Simulation summary

## PSe [C2/m]
r2SCAN+rVV10 results
avg. Bader vol. (P): 21.1 Å3
avg. Bader vol. (Se): 29.2 Å3